Calculated properties

PET-OMat-S (machine-learned potential) predicts that Fe4CoNi5 [P4/mmm, no. 123] has a K_0 of 174 GPa.
HSE03 predicts that BaHCl [P63/mmc] has a theoretical electronic band gap of 3.96 eV.